DFT results

hybrid DFT (HSE06) run on LiAgCl₂ (112̄0) surface (R3m), 4.0 Å slab finished: ionization potential (IP) = 7.30 eV
CHGNet 0.3.0 (machine-learned potential) run on ferroelectric LiTaO₃ (112̄0) surface (R3c), 7.7 Å slab finished: surface energy σ = 1.04 J/m²